Calculated properties

Task: estimate the DFT-PBEsol result for SnAs [Fm$\bar{3}$m, no. 225] (on the lattice of SnP).
Answer: K$_{0}$ 118 GPa

Q: What does DFT (LDA) give for ordered Zr$_{0.5}$Ti$_{0.5}$N [P4/mmm, no. 123]?
A: The K$_{0}$ is 292 GPa.